DFT results

At the mTASK level, CaRhO6I (P312, No. 149) (remark: doubtful) shows a directional harmonic mean hole mass ⟨1/mh*⟩⁻¹ of 3.340 m₀.
According to Stillinger-Weber (force field), HgZn3S2Se2 (Pm, No. 6) has a volume of 22.6 A^3/atom.
At the PBEsol level, TiO2 (Pna21, No. 33) (uniaxial ε_[010] = +2%, ε⊥ = 0) shows a mean NN distance of 1.816 Å, a shortest bond length from O to its first coordination sphere of 1.816 Å and a distance from O to its farthest first-shell neighbor of 1.816 Å.
According to DSH, B2PAs (P-4m2, No. 115) (uniaxial strain ε = -1.2% along [100]) has a calculated band gap of 1.66 eV.
At the PBEsol level, SrCaPBr (R3m) shows a static relative permittivity of 12.7.
According to HSE06, Y2CoPtB (P4/mmm, No. 123) ((110) biaxial strain, ε = +1.5%) (remark: without LO-TO splitting) has a maximum zone-center phonon frequency (no LO-TO splitting) of 647 cm^-1.
At the PBEsol level, CsCuSe (Cmcm) (-1.2% uniaxial strain along [100]) shows a volume of 35.0 A^3/atom.
At the MS0 level, Mg3HgS4 (P-43m, No. 215) (uniaxial ε_[001] = -2.25%, ε⊥ = 0) shows a strain energy per atom of 3.069 meV/atom and a uniaxial stress (+ tensile, − compressive) of -1.755 GPa.
At the PBEsol level, Na3LuF6 (R3, No. 146) shows a frequency of the lowest Γ-point optical mode (negative values denote imaginary frequencies) of 124.9 cm^-1, a mean clamped-ion dielectric constant of 1.991, a static refractive index n(0) averaged over directions of 1.411 and a birefringence (ne − no) of -0.006.
According to r2SCAN+D3(BJ)-ATM, Y2AlN3 (Immm, No. 71) ((010) biaxial strain, ε = +1.6%) has a volume of 12.9 A^3/atom.
According to TASK, BaNiZnH6 (P-6m2, No. 187) has a DOS within ~0.2 eV of EF of 0.075 states/eV per atom.
At the r²SCAN level, Zr4AgAl3 (Pmmm, No. 47) shows a λ of 0.529 and an average distance an electron travels between collisions at 300 K of 3.507 nm.
According to r2SCAN+rVV10, Sr4Mg2SbAs3 (Cm, No. 8) has a directional harmonic mean hole mass ⟨1/mh*⟩⁻¹ of 0.438 m₀.
At the r²SCAN level, Pb4S2SeTe (Cm, No. 8) shows a calculated band gap of 0.82 eV.
At the LDA level, α-cristobalite GeO2 (P41212) (+3% biaxial strain in the (110) plane, other dimensions held) shows a strain energy per atom of 3.766 meV/atom and a direction-averaged in-plane stress σip (positive for tension) of 1.428 GPa.
At the PBEsol level, Li2InGaSe2Te2 (C2, No. 5) shows a bulk modulus B0 of 31 GPa.